Computed values

MoSeS/SbI3 bilayer by r2SCAN+rVV10 with HSE06 band edges (remark: this method failed a lab check: barrier for holes) → hole barrier from the lower sheet into the upper -0.164 eV
WSeS on WSSe by r2SCAN+rVV10 with HSE06 band edges (remark: this method failed a lab check: barrier for holes) → hole barrier from the lower sheet into the upper 0.659 eV
PtTeS/ZrSe2 bilayer by r2SCAN+rVV10 with HSE06 band edges (remark: this method failed a lab check: barrier for holes) → hole barrier from the lower sheet into the upper 0.441 eV
YOI/HfNI bilayer by r2SCAN+rVV10 with HSE06 band edges (remark: this method failed a lab check: barrier for holes) → hole barrier from the lower sheet into the upper 1.64 eV
SnSe/PtSSe bilayer by r2SCAN+rVV10 with HSE06 band edges (remark: this method failed a lab check: barrier for holes) → hole barrier from the lower sheet into the upper -1.11 eV
MoTe2 on HfSeS by r2SCAN+rVV10 with HSE06 band edges (remark: this method failed a lab check: barrier for holes) → hole barrier from the lower sheet into the upper -0.980 eV
PbI2/Sb2Te3 bilayer by r2SCAN+rVV10 with HSE06 band edges (remark: this method failed a lab check: barrier for holes) → hole barrier from the lower sheet into the upper 1.64 eV
CaFI on MoSTe by r2SCAN+rVV10 with HSE06 band edges (remark: this method failed a lab check: barrier for holes) → hole barrier from the lower sheet into the upper 2.31 eV
In2Se3-oct on SnS by r2SCAN+rVV10 with HSE06 band edges (remark: unreliable, as it has next to no gap; this method failed a lab check: barrier for holes) → hole barrier from the lower sheet into the upper 1.07 eV
HgI2/PbBi2Te4 bilayer by r2SCAN+rVV10 with HSE06 band edges (remark: this method failed a lab check: barrier for holes) → hole barrier from the lower sheet into the upper 0.878 eV
Mo0.25W0.75Se2 on SnSe by r2SCAN+rVV10 with HSE06 band edges (remark: this method failed a lab check: barrier for holes) → hole barrier from the lower sheet into the upper 0.646 eV
Bi2Te2S/GaSe bilayer by r2SCAN+rVV10 with HSE06 band edges (remark: this method failed a lab check: barrier for holes) → hole barrier from the lower sheet into the upper -0.707 eV
WSe2/W0.25Mo0.75Te2 bilayer by r2SCAN+rVV10 with HSE06 band edges (remark: this method failed a lab check: barrier for holes) → hole barrier from the lower sheet into the upper 0.202 eV
HfSe2/W0.5Mo0.5S2 bilayer by r2SCAN+rVV10 with HSE06 band edges (remark: this method failed a lab check: barrier for holes) → hole barrier from the lower sheet into the upper -0.181 eV
BN/WSeTe bilayer by r2SCAN+rVV10 with HSE06 band edges (remark: this method failed a lab check: barrier for holes) → hole barrier from the lower sheet into the upper 2.12 eV
PtSeTe/SnSe2 bilayer by r2SCAN+rVV10 with HSE06 band edges (remark: unreliable, as it has next to no gap; this method failed a lab check: barrier for holes) → hole barrier from the lower sheet into the upper -1.35 eV